DFT results

At the r2SCAN+rVV10 level, the (V_O + H) complex near the interface of an amorphous Al₂O₃ layer on SnO(001) (distance from interface 1 into the SnO: 2.7 Å) (remark: one site in one model; one charge is only metastable; the passivant doesn't stay bonded at the defect; includes a wider rearrangement of the stack; an unsure charge correction; the same calculation in HSE06 missed its lab check) shows a transition level above valence band of SnO (+2/+1) of 0.57 eV and a transition level above valence band of SnO (+1/0) of 1.90 eV.